Simulation summary

Compound, Symmetry, Case, Functional, Calculated lowest direct band-gap energy E_dir [eV]
SnSi2O6, "C222, No. 21", using the GeSi2O6 cell parameters, HSEsol, 5.222